Calculated properties

Crystal & Space group & Method & Voigt–Reuss–Hill shear modulus [GPa] & Young's modulus (Voigt–Reuss–Hill average) [GPa] & Elastic constant C$_{11}$ [GPa] & Elastic constant C$_{12}$ [GPa] & Elastic constant C$_{13}$ [GPa] & Elastic constant C$_{33}$ [GPa] \\
\hline
InGeS$_3$ & P-31m, No. 162 & SevenNet-l3i5+D3(BJ) (machine-learned potential) & 16.58 & 42.90 & 91.10 & 34.45 & 13.31 & 40.69 \\